Calculated properties

We ran optB88-vdW//rev-vdW-DF2 on an adlayer of TiCp on Si/Ti-terminated C54-TiSi2(131) (axes a < b < c) (periodic surface cell of 1.84 square nanometres) (remark: not checked against measurements) and found that its integral formation energy per adsorbate at 0.5 nm⁻², Ti(s)/CH₄(g)/H₂(g) references is 3.39 eV, its integral formation energy per adsorbate at 1.1 nm⁻², Ti(s)/CH₄(g)/H₂(g) references is 3.36 eV, its integral formation energy per adsorbate at 1.6 nm⁻², Ti(s)/CH₄(g)/H₂(g) references is 3.34 eV, its integral formation energy per adsorbate at 2.2 nm⁻², Ti(s)/CH₄(g)/H₂(g) references is 3.33 eV, its integral formation energy per adsorbate at 2.7 nm⁻², Ti(s)/CH₄(g)/H₂(g) references is 3.32 eV and its integral formation energy per adsorbate at 3.3 nm⁻², Ti(s)/CH₄(g)/H₂(g) references is 3.50 eV.
When the band of the bend of CH bonded to two C and two W (mixed with the bend of CH bonded to two C and three W; the 4th highest in wavenumber of 5 such; one mode per cell) at the reacting site after the step RuCp2 → Ru(C5H5)* + C5H5* on clean W(110) surface (slab model with a cell area of 1.1 nm²) is calculated with r2SCAN+rVV10 (remark: the product may have lower forms), the share of the assigned vibration in the band is 50 %.
We ran optB88-vdW on rev-vdW-DF2 geometries on an ordered monolayer of the carboxylic acid C3H6O2 (R-COOH → RCOO* + ½ H2, R = ethyl) on bare Al(111) surface (4.84 molecules/nm², 1 per cell) (remark: not checked against measurements; a thicker slab binds a little more weakly) and found that its monolayer formation energy per molecule from the uncoated substrate and the vapor (negative values favorable) is -2.15 eV.
We ran DD-r2SCAN on Ru substituting for Ti in antiferrodistortive strontium titanate (spin magnetic moments of 2 and 1 μB in charge states 0 and -1, respectively) (remark: the carrier changes its orbital on the way; depends on the cell's size; may include a distortion of the host itself; such barriers missed their lab check, and real ones can be far lower) and found that its Marcus barrier for electron capture in charge state 0 is 0.04 eV and its Marcus-theory energy barrier to hole capture, initial charge -1 is 0.94 eV.
We ran PBE0-D3(BJ)//ωB97X-D3(BJ) on the gas-phase ion-pair formation e⁻ + Sc(NH2)(OEt)2 → Sc(NH2)(OEt)⁺ + OEt⁻ + e⁻ (remark: not checked against measurements) and found that its Eth (thermochemical, 0 K) is 8.96 eV.
When the reaction Si-CH3 + CH3OH → Si-OCH3 + CH4 of one molecule with one Si-CH3 bond in Si₂₂C₂₂O₃₃H₆₆ model of organosilicate glass (SiCOH) with a methyl-to-silicon ratio of 1 (after reaction at one Si–C bond (1.84 Å) chosen for its low-lying transition state, where the attacked Si had 3 O and 1 C neighbors and the leaving C had 3 H and 1 Si, at 111°, 111° and 112° to the bond) is calculated with r2SCAN+rVV10 (remark: the glass is a bond-switching model), the distance between the attacked Si and the O of the molecule is 1.62 Å.
When an O atom (bonded to 2 Ga and 1 Zn; 2.77 Å from the defect) (the lower in coupling of 2 such) at interstitial H (charge -1; as H on metal; nearest metals Ga at 1.6 Å, Ga at 2.7 Å, Zn at 3.0 Å, Zn at 3.0 Å and Ga at 3.1 Å) in amorphous Ga-Zn oxide (Ga:Zn = 2:1) is calculated with r²SCAN (remark: such values missed their lab check; a learned potential made the glass; usually not the lowest form at this charge), the C_Q(¹⁷O) is 5.37 MHz and the ηQ is 0.65.
When gaseous PtI2 (name: platinum diiodide) is calculated with binary-encounter-Bethe (BEB) theory on Hartree-Fock orbitals with an ωB97M-V threshold (remark: not checked against measurements; its ionization threshold is unsure), the total EI cross section (10 eV) is 0.0785 Å², the total EI cross section (12 eV) is 1.16 Å², the total EI cross section (15 eV) is 3.83 Å² and the total EI cross section (20 eV) is 7.59 Å².
When O on C's site next to Sn on C's site in C in Fd-3m (charge +2, atom: Sn with 6 C at 1.87 to 2.57 Å and 1 O at 1.93 Å, part of the defect) is calculated with HSE06 ΔSCF on r2SCAN geometries (remark: such values missed their lab check, which had only other elements; one k-point can split like atoms by about 0.3 eV), the Sn 3d core-level shift with respect to Sn_C in the 0 charge state is 2.86 eV.
We ran r2SCAN+rVV10 on a shorted capacitor of polar (Pca21) Hf0.5Zr0.5O2 (111) between Rh(111) electrodes (6 cation planes thick, ordered alloy, fcc Rh strained to fit the film, abrupt single-domain model, polarization counted from cubic fluorite, with 1/2 O added and 1/2 H added for each outermost cation at its top interface, polarized toward the top interface) (remark: not checked against measurements) and found that its fraction of the bulk out-of-plane polarization retained at the center of the film is 115 %.
When brittle cleavage along a (0001) sheet of V solutes occupying Ru lattice sites in hexagonal ruthenium (Ru) in P6₃/mmc (vanadium sheet concentration 3.95/nm², equivalent to 1 in every 4 primitive planar cells, neutral supercell, split at an interlayer distance of 2.13 Å) is calculated with PBEsol on rescaled r2SCAN geometries (remark: not checked against measurements; may be of another magnetic state), the relaxed work of separation W_sep (both surfaces combined) is 6.15 J m-2.
We ran PBEsol ΔSCF on r2SCAN+rVV10 geometries on an N atom (bonded to 2 C and Sn; N-C 1.37 to 1.46 Å, N-Sn 2.10 Å) of intact adsorbed Sn(NMe2)4 on bare β-Si3N4(0001) (coverage 0.67 per nm²) (remark: its lab check passed, but had no case like this; the surface is metastable, as it has a lower form) and found that its binding energy Eb of the nitrogen 1s level with respect to the vacuum level of the surface without adsorbates (calibrated to one measured line) is 404.67 eV and its N 1s binding energy shift relative to the substrate peak is 1.85 eV.
We ran r²SCAN on an O atom (bonded to 1 In and 2 Ga; 3.27 Å from the defect) at an O vacancy (charge +2; the missing O was bonded to 3 Ga; nearest metals Ga at 2.4 Å, Ga at 2.7 Å, Ga at 2.9 Å, Ga at 3.3 Å and Ga at 3.5 Å) in amorphous indium gallium zinc oxide with an atomic ratio of In:Ga:Zn = 1:4:1 (remark: such values missed their lab check; a learned potential made the glass) and found that its C_Q(¹⁷O) is 5.35 MHz and its ηQ is 0.47.
When Hf at an Ta site in a-Cu₅₀Ta₅₀ (average over sites) is calculated with r²SCAN (remark: not checked against measurements; a learned potential made the glass; only 2 sites gave a value), the substitutional energy with respect to bulk hafnium and bulk tantalum is -0.04 eV.
When an O vacancy near the (1-100)-oriented 4H-SiC/SiO₂ interface (2.0 Å into the amorphous SiO2 from interface 1, at a site bonded to 2 Si, Fermi level at the VBM of 4H-SiC, against O2 molecules) is calculated with HISS (remark: one site in one model; not checked against measurements), the formation energy of the +2 charge state is 5.90 eV and the formation energy of the +1 charge state is 6.07 eV.
We ran GGA-PBEsol on diffusion of Pt in the plane of the coincidence interface of Cu(111) with Si-terminated 3C-SiC(111) (surface cell ratio 13:9, misorientation 13.9°, ε1 = -1.4% and ε2 = -1.4% in SiC) (remark: the same calculation in r2SCAN missed its lab check; an idealized interface) and found that its relative stability of substitutional Pt (energy above the lowest-energy Pt state there) is 0.00 eV and its energy of the Pt_Cu–V_Cu pair relative to the most stable Pt state there is 1.13 eV.
We ran harmonic transition-state theory on RPBE//rev-vdW-DF2 on the reaction Al(C2H5)3I* → Al(C2H5)2I* + C2H5* on Al/Sc-terminated Al3Sc(111) (remark: the barrier may be far too high, as the top wasn't joined to the reactant; no saddle, as the path falls straight to the products) and found that its 200 °C forward rate constant, log10(k/s⁻¹) is 4.5, its 300 °C forward rate constant, log10(k/s⁻¹) is 5.7 and its 400 °C forward rate constant, log10(k/s⁻¹) is 6.5.
We ran r2SCAN on r2SCAN+rVV10 geometries on a free-standing ZrO₂ slab (parent phase: polar orthorhombic Pca21, orientation: (001), cation layers: 6) (polarization along the c axis, 1×2 cell, 2 added OH⁻ ions on the positive face and 2 added H⁺ ions on the negative face, 1 Y_Zr with 1 H_i in the 53 Å² cell, dopants in the outer cation layer of the positive polar surface) (remark: the same calculation in r2SCAN+rVV10 missed its lab check; includes a lasting rearrangement of the host) and found that its dopant segregation energy E_seg referenced to the film's middle layers (negative when segregation is favoured) is -0.955 eV per Y.
When a germanium vacancy close to the interface between SiO₂ and Si₀.₅Ge₀.₅(001) strained to the Si lattice constant (in the Si₀.₅Ge₀.₅, 6.4 Å away from interface 1, site bonded to 2 germanium and 2 silicon atoms) is calculated with TASK (remark: one site in one model; one charge is only metastable; a nearby site is lower; a lower state of another sort isn't counted; the same calculation in HSE06 missed its lab check), the (+1/0) charge transition level above the VBM of Si₀.₅Ge₀.₅ is -0.53 eV and the (-2/-3) charge transition level above the VBM of Si₀.₅Ge₀.₅ is 0.97 eV.
When the ligand transfer F* + Hhfac → hfac* + HF, which hands hfac to a top Hf atom (originally bonded to 5 F and 1 O) on amorphous HfO2 with 6.7 F per nm² (1.19 nm² cell) is calculated with RPBE//r2SCAN+rVV10 (remark: not checked against measurements; one patch of a glass that a learned potential made; the surface is metastable, as it has a lower form), the energy of the deepest minimum found relative to the separated reactants is -0.44 eV and the reaction energy from the deepest bound state found to the separated products is 0.64 eV.
We ran RPBE on rescaled r2SCAN geometries on a substrate-free layer, 1.6 nm thick, parallel to the (110) plane of tetragonal ditantalum silicide (Ta₂Si) in I4/mcm (atomic layers: 15, termination: Ta on Si (both faces), unrelaxed first interlayer spacing: 0.75 Å, temperature: 300 K, current direction: [001]) (remark: not checked against measurements) and found that its Sharvin conductance per unit width with EF shifted by -0.2 eV is 11.0 G₀/nm, its Sharvin conductance per unit width with EF shifted by -0.1 eV is 12.6 G₀/nm, its Sharvin conductance per unit width with EF shifted by +0.1 eV is 11.1 G₀/nm and its Sharvin conductance per unit width with EF shifted by +0.2 eV is 9.56 G₀/nm.
When Ru on Al's site in alpha-Al2O3 in R-3c (charge +1, spin 1, about C1 symmetry, nucleus: Ru with 6 O at 1.93 to 1.99 Å, part of the defect and with the most spin) is calculated with PBEsol on HSE06 geometries (remark: transition-metal guests' couplings missed their lab check; the orbital term is left out, and may be large), the one third of the trace of the ¹⁰¹Ru hyperfine tensor is 48.5 MHz and the b(¹⁰¹Ru) [A∥ = a + 2b] is -18.3 MHz.
We ran r2SCAN with half a core hole on an O atom (neighbours In at 2.12 Å (which has 6 O), In at 2.13 Å (6 O), In at 2.21 Å (6 O), In at 2.26 Å (6 O)) in amorphous indium gallium zinc oxide with an atomic ratio of In:Ga:Zn = 2:1:3 (sample 7, generated by quenching, no defect introduced, smeared by 1 eV, energy axis anchored to the peak position measured for ZnO) (remark: such values missed their lab check; a learned potential made the glass) and found that its X-ray absorption onset E_onset at the O K edge (0.25 Mb criterion) is 531.63 eV, its normalized first moment of the O K-edge XAS spectrum over 528–548 eV is 538.25 eV, its O K-edge XAS peak position (1st of 3 peaks) is 533.7 eV, its hν at the 2nd of 3 O K-edge absorption maxima is 537.8 eV and its E_peak (O K-edge absorption, peak 3 of 3) is 540.2 eV.
When Bi-doped ZnO (P63mc, 6.25% of Zn sites substituted, 2.6×10²¹ cm⁻³) (non-SOC calculation, ordered array of neutral impurities, host at its undoped r2SCAN lattice constants) is calculated with r²SCAN (remark: not checked against measurements; the mass is rough, as the band is strongly mixed), the zone-folding-corrected Fermi velocity ratio vF(doped)/vF(undoped band) is 0.79.
When gaseous B(iPr)2 (name: diisopropylboron) is calculated with ωB97M-V//ωB97X-D3(BJ) (remark: not checked against measurements), the adiabatic electron affinity Eea is 0.29 eV.
When tungsten interstitial in amorphous GeS₂ (averaged over the lowest-energy site in each cell) is calculated with PBEsol on r2SCAN geometries (remark: not checked against measurements; a learned potential made the glass; charge or spin leaves the guest in some cells; the guest binds to a flaw of the glass in some cells; an electronic state is unsure), the transition level ε(2+/+) measured from the VBM is 0.03 eV.
When one H2 molecule in ZnSnO₃ in non-crystalline form is calculated with PBE0-D3(BJ) on r2SCAN+rVV10 geometries (remark: not checked against measurements; a learned potential made the glass; for the intact gas, which may also react with the glass; in some cells a lower site may be missing), the solution energy at the most stable site (relative to the free gas, negative if bound, median of 3 cells) is 0.23 eV.
We ran r2SCAN on r2SCAN+rVV10 geometries on MoSe₂ (2H polytype, P63/mmc) containing 6.7×10²⁰ Ti atoms per cm³ on 4.17% of its Mo lattice sites (layered bulk, neutral dopants in a periodic supercell, undoped r2SCAN+rVV10 lattice parameters, without SOC) (remark: not checked against measurements; one dopant per cell can't show mixed charge states) and found that its no. of itinerant holes per dopant atom is 2.
We ran r2SCAN on r2SCAN+rVV10 geometries on a surface O atom (bonded to Si, and to Sb of the adsorbate; 0.3 Å below the adsorbate-free surface's top heavy atom) beside the adsorbed product of the step O-H* + Sb(OEt)3 → O-Sb(OEt)2* + EtOH on α-cristobalite SiO2(101) with 4.9 single silanols per nm² (coverage 0.61 per nm²) (remark: the product may have lower forms) and found that its ground-state QTAIM charge of O is -1.47 e.
We ran PBE0-D3(BJ)/SMD//B3LYP-D4 on Ge–Si oxidation by Br₂(aq) in SiGe modeled as the GeH₂(SiH₃)-SiH₃ cluster (extra explicit H2O: 3, etchant: 1 mol/L, mechanism: one-step oxidation) (remark: this method missed its lab check; ωB97M-V's barriers for Ge and SiGe are far above those from measured etch rates) and found that its ΔG‡(25 °C, largest rise from reactants or any earlier minimum) is 81.1 kJ/mol and its log10 of the per-bond transition state theory rate in s⁻¹ at 25 °C in 1 M etchant is -1.4.
We ran HSE on F on O's site next to N on O's site in rhombohedral LaAlO3 in R-3c (in its lowest form at each charge) (remark: rough, as the host's stress is far from linear; the supercell may bias an open shell's anisotropy; not checked against measurements) and found that its change in defect formation energy at -1.5% volumetric strain under hydrostatic deformation, charge state +1, Fermi level at the VBM is 67 meV, its change in defect formation energy at +1.5% volumetric strain under hydrostatic deformation, charge state +1, Fermi level at the VBM is -68 meV, its formation enthalpy change of the defect in charge state +1 with +2% equibiaxial strain in the (001) plane, Fermi energy at the valence-band edge is -88 meV, its ΔE_form (-1% strain, uniaxial stress ∥ [100], q = +1, EF at VBM, most stable orientation) is 73 meV and its ΔE_form (+1% strain, uniaxial stress ∥ [100], q = +1, EF at VBM, most stable orientation) is -12 meV.
We ran RPBE//r2SCAN+rVV10 on the removal of one surface atom as GaF3(g) on GaN(0001) with three F for every four top Ga atoms, after adsorption of 1.9 HF per nm² (in-plane supercell area: 1.05 nm2) (remark: not checked against measurements; a rebuilt layer, which a real surface needn't reach; an upper bound; the polar slab has an unscreened field) and found that its lowest-energy removal cost among the sites examined, any ligands taken off the surface is 2.96 eV.